Computed values

hybrid DFT (HSE06) predicts that SrPdCu2 (R-3m) (remark: doubtful: it includes the strain energy of another functional's geometry) has an energy of formation of -0.3 eV/atom.
vdW-DF3-opt1 gives Zr2PbAsTe2 (P-4m2) an energy of formation of -0.7 eV/atom.
vdW-DF3-opt1 gives MgAg2TiS4 (I-42m) an energy of formation of -0.9 eV/atom.
DFT (r2SCAN) gives Hf2Ru3Sn (P-3m1) an energy of formation of -0.8 eV/atom.
DFT-PBEsol predicts that NaBi2 (Fd-3m) (remark: doubtful) has an energy of formation of -0.1 eV/atom.
DFT-PBEsol gives NaLi2Sb (R3m) an energy of formation of -0.5 eV/atom.
SCAN gives Rh2PtIn (I4/mmm) (remark: doubtful: it includes the strain energy of another functional's geometry) an energy of formation of -0.2 eV/atom.
PET-OMat-S (machine-learned potential) predicts that CrFe4Pd (F-43m) has an energy of formation of 0.0 eV/atom.